rutile TiO$_2$ (P4$_2$/mnm), Na-on-Ti substitution by r²SCAN -> r$_{min}$(Na–O), charge state q = -1 2.11 angstrom, displacement of Na from the lattice site in charge state -1 0.21 angstrom